| compound | symmetry | theory | result |
|---|---|---|---|
| HfInS2 | P3m1 | r2SCAN+rVV10 | n(In 5s) per atom summed over filled states 1.5; occupied In 5s band center relative to the Fermi level -4.31 eV; n(In 5p) per atom summed over filled states 1.4; n(Hf 5d) per atom summed over filled states 2.8; n(S 3p) per atom summed over filled states 4.6; occupied S 3p band center relative to the Fermi level -4.32 eV |
| Ta4V2Si5 | Ibam | r2SCAN | resistivity × MFP, worst axis 28.1 ×10⁻¹⁶ Ω m² |
| Ga4Ti8C3N | P-3m1 | r2SCAN | small-sphere absorption in water over the 400–700 nm range 14 μm²/μm³; small-sphere absorption in water over the 700–1350 nm range 5.1 μm²/μm³ |
| PuCeRb2S4 | P2/m | HSE06 | calculated bandgap energy 2.2 eV |
| U4Li3KS12 | Im-3 | r2SCAN | electron density-of-states effective mass 11 mₑ; Nc at room temperature 9.7e+20 per cm³; splitting between the lowest CB and the next like-spin CB 0.00 eV; density-of-states mass md* for holes 38 mₑ; effective density of states for holes at room temperature 5.8e+21 per cm³; separation of the two highest valence bands in the VBM spin channel 0.00 eV |
| Ga2Ni3Mn | P4/mmm | r2SCAN | n(Ga 4p) per atom summed over filled states 2.5; occupied Ga 4p band center relative to the Fermi level -4.61 eV |
| C5H6MnN2O6 | P21/c | r2SCAN+U+rVV10 | me* 15.00 mₑ |
| Ba8Sb5Cl | I-4 | r2SCAN+rVV10 | calculated spin-orbit-corrected direct band-gap energy 1.01 eV |